Calculated properties

crystal  space group  system  functional  formation energy [eV]
Sc5Ag4Al  P4/mmm  neutral Al vacancy, 40-atom cell, from the pure elements  r2SCAN meta-GGA  1.8